Computed values

Calculations on InCuZnMgS<sub>4</sub> in I-4, #82 with r2SCAN-L yield an energy of mixing from Mg2CuInS4 and Zn2CuInS4 in the I-42m structure of 1.444 meV/atom.